the reaction CH3C(O)NCH2* + O* → CH3C(O)NCH* + OH* on Ru(10-15) by RPBE//rev-vdW-DF2 -> activation barrier from the separately adsorbed reactants 1.82 eV
the reaction TiCpCl3* + Al(CH3)2* → TiCpCl2* + Al(CH3)2Cl* on Al-terminated Al3Ti(110) by harmonic transition-state theory on r²SCAN+rVV10//rev-vdW-DF2 (remark: the same calculation in rev-vdW-DF2 missed its lab check on barriers; an adsorbate has partly split; may include the slab's own magnetism; further bonds break past the saddle) -> log10 of the backward rate constant in s⁻¹ (300 °C, per site at unit coverages) 5.5
amorphous oxide with a metal composition of In:Ga:Zn = 4:2:3, O atom (bonded to 2 In and 2 Zn; 3.34 Å from the defect) at interstitial H (charge -1; as H on metal; nearest metals Zn at 1.8 Å, In at 1.9 Å, Zn at 3.0 Å, Zn at 3.1 Å and In at 3.2 Å) by DFT (r2SCAN) (remark: such values missed their lab check; a learned potential made the glass; usually not the lowest form at this charge) -> quadrupole coupling C_Q of ¹⁷O 1.84 MHz, field-gradient asymmetry η 0.56
gaseous GeMe(NH2), name: amido(methyl)germanium by ωB97M-V//ωB97X-D3(BJ) (remark: not checked against measurements; more diffuse functions might bind the anion more; the ion is at best metastable) -> adiabatic electron affinity -0.09 eV, anion vertical detachment energy 0.17 eV
XeF2 adsorbed on bare Ge(100), with buckled dimers (p(2×2)), coverage 0.78 per nm², reacted: split into Xe (unbound) and 2 × F (on Ge), 2 Xe-F bonds opened by HSE06-D3//r²SCAN+rVV10 (remark: the same calculation in r2SCAN+rVV10 missed its lab check) -> reactive adsorption energy from the gas (negative if exothermic) -6.26 eV
clean W(110), reaction F* + BF2* → BF3 (ligand's removal by a reducing agent's fragment; following BF3 → BF2* + F*; the grafted B is bonded to two W of the surface), 1.13 nm² cell by r²SCAN+rVV10 -> zero-point correction to the activation barrier -0.01 eV, zero-point correction to the reaction energy (to the separated products) 0.05 eV
α-Al2O3, hydrogen-calcium pair (H(i)–Ca(Al)), charge +1, C1 symmetry, local vibrational mode: the highest of 3, mainly a stretch of O-H by RPBE at r²SCAN's lattice (remark: rough, as the stretch pulls hard on its neighbours) -> harmonic wavenumber 3007 cm-1
single interstitial Cu atom in a-Ru72B28, relaxed from the largest voids, mean over sites by DFT (r2SCAN) (remark: not checked against measurements; a learned potential made the glass) -> solution energy (against bulk Cu) 1.03 eV, solution energy at the easiest hop's saddle (against bulk Cu) 2.72 eV
InGaZnO4 (amorphous), O atom (bonded to 2 In, 1 Ga and 1 Zn; 2.80 Å from the defect) at an O vacancy holding one H (charge +1; as H on metal; the missing O was bonded to 3 In and 1 Zn; nearest metals Zn at 1.8 Å, In at 2.1 Å, In at 2.4 Å, In at 2.5 Å and Ga at 3.6 Å) by DFT (r2SCAN) (remark: not checked against measurements; a learned potential made the glass; without the cell's charged background, about 0.2 eV higher per unit of positive charge; with the core hole its sign may differ) -> initial-state O 1s binding-energy shift (relative to its element's mean in the defect-free film) 0.08 eV, initial-state O 1s binding-energy shift (relative to the same atom without the defect) 0.40 eV
rhodium silicide RhSi (Pnma, No. 62), (100) top surface, current in that plane and perpendicular to [010], single crystal with fully diffuse surfaces by r²SCAN + a Boltzmann size-effect model (remark: not checked against measurements; its bulk resistivity comes from a calculation that missed its lab check) -> square-wire resistivity at 295 K (5 nm wide) 119 μΩ cm, square-wire resistivity at 295 K (10 nm wide) 93.1 μΩ cm, square-wire resistivity at 295 K (20 nm wide) 80.4 μΩ cm
the gas-phase reaction SiH3(hmds) → SiH2 + SiMe3(NHSiMe3), hmds: bis(trimethylsilyl)amido by transition-state theory on CCSD(T)//PBE0-D3(BJ) (remark: not checked against measurements) -> log10 of the high-pressure rate constant in s⁻¹ (200 °C) -19.4, log10 of the high-pressure rate constant in s⁻¹ (300 °C) -13.7, log10 of the high-pressure rate constant in s⁻¹ (400 °C) -9.6
Al0.67Sc0.33N:Mg (rock salt, 12.5 cation% Mg, 4.17% of N sites vacant for charge compensation), stress-free, one quasi-random Al26Sc16Mg6N46 cell by r²SCAN+rVV10 -> volume per cation site 19.37 Å³
isolated gold adatom at an A step on Au(111) by DFT (PBEsol) (remark: the same calculation in r2SCAN+rVV10 missed its lab check on metal adatoms) -> adsorption energy at the step's foot, from the free atom (negative if bound) -3.525 eV
freestanding 6-cation-layer (100) slab cleaved from bulk C2/m β-Ga2O3, indexed on a 12.2 × 3.0 × 5.8 Å cell, 2×1 cell, with 1 × (O added as a peroxide) on each face per 35 Å² cell by one-shot HSE06 on r²SCAN+rVV10 orbitals and geometries (remark: not checked against measurements; the k-mesh can miss a band edge) -> ionisation energy (mean of both faces) 7.91 eV, electron affinity (mean of both faces) 4.51 eV, calculated band gap (counting any surface states) 3.40 eV
B1-SrO/B1-BaO (110) superlattice, 2 and 2 cation planes in turn, stress-free, space group Pmmn, pseudocubic axes a ≤ b by DFT (PBEsol) (remark: not checked against measurements) -> lattice constant a 5.311 Å, lattice constant b 5.311 Å, lattice constant c 5.316 Å, volume per formula unit 37.48 Å³, largest deviation of a cell angle from 90° 0.7 degrees
diamond cubic Si (Fd-3m), Co on Si's site, charge 0, spin 1/2, about C3v symmetry, nucleus: Si with 4 Si at 2.36 to 2.38 Å, 5.92 Å from the atom with the most spin, mean of 6 alike by hybrid DFT (HSE06) (remark: not fully relaxed; may be spin-contaminated; the isotropic part lacks core polarization) -> principal ²⁹Si hyperfine value (smallest in size) 1.49 MHz, principal ²⁹Si hyperfine value (middle in size) 1.67 MHz, principal ²⁹Si hyperfine value (largest in size) 9.96 MHz
amorphous oxide with a metal composition of In:Ga:Zn = 2:2:1, O atom (bonded to 1 In, 2 Ga and 1 Zn; to 1 In and 2 Zn without the defect; 3.46 Å from the defect) at interstitial H (charge -1; as a hydroxyl; nearest metals In at 2.5 Å, Zn at 2.5 Å, In at 2.9 Å, Zn at 3.0 Å and In at 3.2 Å) by DFT (r2SCAN) (remark: not checked against measurements; a learned potential made the glass; metals trap two of the electrons, and in HSE06 such forms are almost never as stable as charge +1; includes a lasting rearrangement of the glass; without the cell's charged background, about 0.2 eV higher per unit of positive charge; with the core hole its sign may differ) -> initial-state O 1s binding-energy shift (relative to its element's mean in the defect-free film) -0.47 eV, initial-state O 1s binding-energy shift (relative to the same atom without the defect) -0.13 eV
HfO2:La,Ta (6.25 and 6.25 cat%, respectively) in the monoclinic P21/c phase, clamped to the polar phase's (001) plane at +2% biaxial strain, in its own lowest orientation, one quasi-random Hf28La2Ta2O64 cell by DFT (LDA) (remark: not checked against measurements) -> mean static permittivity (at fixed strain) 19.1, static permittivity normal to the film (at fixed strain, with its long axis in the film's plane and its twofold axis in the film's plane) 22.1, mean optical permittivity 5.03, lowest principal static permittivity (at fixed strain) 15.6, middle principal static permittivity (at fixed strain) 19.2, highest principal static permittivity (at fixed strain) 22.3
reaction RuCl(CO)4(g) + e⁻ → Ru(CO)4⁻(g) + Cl(g) by r²SCAN-D4//ωB97X-D3(BJ) (remark: not checked against measurements) -> thermochemical threshold energy at 0 K 0.76 eV
pristine Ru(0001) against a methylated amorphous SiO2 model of SiOCH bearing 2.8 Si-CH3 and 1.4 OH groups per nm², initial uptake of tricarbonyl(1,3-cyclohexadiene)ruthenium after the inhibitor aniline (100 Pa; a full layer wherever it stays), precursor at 10 Pa by transition-state theory on r²SCAN+rVV10 (no better than guessing on published processes) (remark: this method missed its lab check on sticking probabilities; first steps on ideal surfaces, not a film's selectivity; one patch of a glass that a learned potential made; the limits are for a further step that takes 1 s or no time; the slab may have a lower form; this approach missed its lab check on selectivity; uptake on Ru(0001) is rough; uptake on SiOCH is rough) -> lower limit of log10 of the uptake rate on Ru(0001) over that on SiOCH (150 °C) 14.6, lower limit of log10 of the uptake rate on Ru(0001) over that on SiOCH (250 °C) 13.1, lower limit of log10 of the uptake rate on Ru(0001) over that on SiOCH (350 °C) 12.0, upper limit of log10 of the uptake rate on Ru(0001) over that on SiOCH (150 °C) 15.6, upper limit of log10 of the uptake rate on Ru(0001) over that on SiOCH (250 °C) 15.1, upper limit of log10 of the uptake rate on Ru(0001) over that on SiOCH (350 °C) 13.5
gas-phase reaction of Ru(CO)4 with NH3 giving the oxidative-addition product RuH(NH2)(CO)4 by ωB97M-V//ωB97X-D3(BJ) -> Eckart tunneling factor at the highest transition state (100 °C) 3.5, Eckart tunneling factor at the highest transition state (200 °C) 2.1, Eckart tunneling factor at the highest transition state (300 °C) 1.6, Eckart tunneling factor at the highest transition state (400 °C) 1.4
rutile MgF2 (P4_2/mnm, No. 136), silicon interstitial (Si(i)) by DFT (r2SCAN) (remark: the spin is unsure; a lower state may be missing) -> unpaired electrons (charge +4) 0.0, unpaired electrons (charge +1) 1, unpaired electrons (charge 0) 0.0, unpaired electrons (charge -1) 1, unpaired electrons (charge -2) 0.0, unpaired electrons (charge -3) 1
an isolated pair of neutral He and Be atoms, lowest electronic state found, spin-unrestricted by scalar-relativistic r²SCAN -> expectation value of S² (2 Å apart) 0.00, expectation value of S² (2.2 Å apart) 0.00, expectation value of S² (2.4 Å apart) 0.00, expectation value of S² (2.6 Å apart) 0.00, expectation value of S² (2.8 Å apart) 0.00, expectation value of S² (3 Å apart) 0.00
wurtzite GaN with Sc on 4.17% of the cation sites, stress-free, one quasi-random Ga46Sc2N48 cell, single domain by r²SCAN+rVV10 (remark: this method missed its lab check) -> piezoelectric constant d33 3.2 pm/V, piezoelectric constant d31 -1.6 pm/V, piezoelectric constant d15 -3.3 pm/V, piezoelectric constant d33,f of a clamped film (along c) 2.30 pm/V
monoclinic HfO2, selenium substituting for oxygen (Se(O)), charge 0, on the O site with 3 Hf at 2.04 to 2.14 Å by DFT (r2SCAN) -> Bader charge of O (one atom 3.9 Å from the defect's centre) -1.34 e, Bader charge of O (one atom 4.1 Å from the defect's centre) -1.34 e, Bader charge of O (one atom 4.3 Å from the defect's centre) -1.33 e, Bader charge of O (one atom 4.4 Å from the defect's centre) -1.34 e
silicon at the coincidence-lattice interface between the (110) face of Mo and the (0001) face of Ti, one solute atom per 1.05 nm², matched at 15:14 surface cells, rotated by 0.4°, Ti strained by 1.4% and -0.6% by RPBE (remark: the same calculation in r2SCAN missed its lab check; an idealized interface, with no sites tried inside the Ti; the partner has distorted; the host has moments that may be an artifact) -> Rice-Wang change in the work of separation per solute atom (negative if embrittling) (solute on the Ti fracture surface) 1.21 eV
wurtzite GaN with Mg on 12.5% of the cation sites and Mo on 4.17% of the cation sites, stress-free, one quasi-random Ga40Mg6Mo2N48 cell by hybrid DFT (HSE06) (remark: the same calculation in r2SCAN+rVV10 missed its lab check) -> optical permittivity perpendicular to c 5.30, optical permittivity along c 5.51
ligand-transfer intermediate in the gas-phase reaction TiBr4 + AlH(CH3)2 → TiHBr3 + Al(CH3)2Br, singlet, with both the old and the new bonds by ωB97X-D3(BJ) -> Al-Br distance (bond that the reaction forms) 2.44 Å, Al-Br Mayer bond order (bond that the reaction forms) 0.54
a-Si3N4 surface at coverages of 4.3 nm⁻² for NH2 and 4.3 nm⁻² for NH, etch step (*N)2SiF2 + HF(g) → (*N)SiF3 + *NH (HF breaking the Si-N back bond, with a neighbouring group of the surface as the proton's relay; once the site has reacted with 1 HF; the site also has a dative bond to *NH), at the Si that starts bonded to F at 1.64, F at 1.68, N at 1.86, N at 1.96 and N at 1.97 Å, whose 1.86 Å bond breaks, 1.16 nm² cell by r²SCAN+rVV10 (remark: one patch of a glass that a learned potential made; one site of one small amorphous model; the surface is metastable, as it has a lower form) -> zero-point correction to the activation barrier (from the adsorbed state) 0.06 eV, zero-point correction to the transition-state energy (relative to the separated reactants) 0.07 eV, zero-point correction to the adsorption energy before reaction 0.02 eV
BP (F-43m, No. 216), positive Frank partial dislocation, Burgers vector 1/3⟨111⟩, line along ⟨110⟩, fault plane (111), core structure: 5/7 ring, with every atom fourfold, dipole array with cores 16 Å apart by DFT (r2SCAN) (remark: not checked against measurements) -> lowest change in an atom's Voronoi volume from the bulk (at the B core) -13.8 %, highest change in an atom's Voronoi volume from the bulk (at the B core) 13.0 %
Sb in place of one Ta atom 1.2 Å below the Si-terminated TaSi2(10-12) surface, Sb relaxes off the site by r²SCAN+rVV10 on rescaled rev-vdW-DF2 geometries (remark: the same calculation in rev-vdW-DF2 missed its lab check on pure metals) -> substitution energy (Sb taken from gaseous SbH3 minus 3/2 H2, Ta returned to solid Ta) 0.63 eV
gas-phase reaction [FeI2]2 → 2 FeI2 by r²SCAN-D4//PBE0-D3(BJ) (remark: a ground state's spin is unsure) -> dissociation enthalpy at 298 K 177.0 kJ/mol